Compound  Space group  Method  Cell volume per atom [Å^3/atom]
Cs₂PdTeO₆  P3̄m1, No. 164  SevenNet-0 (machine-learned potential)  20.5
Ni₅AgAu₂In₁₆  I222, No. 23  HSE06  19.8
Ta₄W₃Mo₄  C2/m, No. 12  PBEsol  16.1
GaBSi₄P₂  I4̄, No. 82  PBEsol+D3  17.3
K₃ScH₂F₄  C2/m, No. 12  PET-MAD-S 1.6 (machine-learned potential)  17.5
BaCaPt  P4/nmm, No. 129  MACE-MPA-0 (machine-learned potential)  32.0
ThPd2Ge2  I4/mmm  r2SCAN  18.9
U₂RuC₂  I4/mmm, No. 139  PBEsol  14.2